Calculated properties

alpha-GaN, F(i)-F(i) associate, charge -1, spin 1/2, about Cs symmetry, nucleus: Ga with 4 N at 1.92 to 1.95 Å, 4.02 Å from the atom with the most spin, mean of 2 alike
functional: PBEsol on HSE06 geometries
remark: the isotropic part lacks core polarization
⁶⁹Ga isotropic hyperfine coupling: -2.63 MHz
axial hyperfine coupling constant b of ⁶⁹Ga (with A∥ = a + 2b): 1.39 MHz

β-Ga2O3, Mg(Ga) center, charge +1, spin 1, on the Ga site with 6 O at a mean 2.00 Å, about C1 symmetry, nucleus: Ga with 4 O at 1.81 to 1.90 Å, 3.34 Å from the atom with the most spin
functional: HSE
remark: the isotropic part lacks core polarization
⁶⁹Ga isotropic hyperfine coupling: -29.4 MHz
axial hyperfine coupling constant b of ⁶⁹Ga (with A∥ = a + 2b): -0.51 MHz

InGaZnO4 (space group No. 10), V(Zn)-Ga(Zn) associate, Ga and Zn ordered in rows, charge 0, spin 1/2, about Cs symmetry, nucleus: Ga with 5 O at 1.86 to 2.15 Å, 4.47 Å from the atom with the most spin, mean of 2 alike
functional: HSE
remark: this charge is never the stable one; the isotropic part lacks core polarization
⁶⁹Ga isotropic hyperfine coupling: -6.79 MHz
axial hyperfine coupling constant b of ⁶⁹Ga (with A∥ = a + 2b): 0.42 MHz